When F-terminated bixbyite In2O3(111) (fluorinated, 3.4 bridging F nm⁻²) with an additional 2.3 HF nm⁻² adsorbed (simulation cell with a 1.78 nm² cross-section parallel to the surface) is calculated with r2SCAN+rVV10 (remark: a rebuilt layer, which a real surface needn't reach), the number of broken back bonds in the cell is 4.

When the clean Ir(111) surface after uptake of 5.2 Br atoms/nm² (simulation cell with a 0.76 nm² cross-section parallel to the surface) is calculated with r2SCAN+rVV10, the number of broken back bonds in the cell is 0.0.